HfTi [R-3m] by revPBE (remark: doubtful: it includes the strain energy of another functional's geometry) → structural energy difference relative to the C2 form 91.92 meV per atom
silicon dioxide [I4$_1$/amd, no. 141] by DFT (PBE) → structural energy difference relative to the C2 form 201.6 meV per atom
carbon dioxide [P6$_2$22, no. 180] by DFT (PBEsol) → structural energy difference relative to the C2 form 247.7 meV per atom
3C-SiC [F-43m] by DFT (PBEsol) → structural energy difference relative to the C2 form -665.0 meV per atom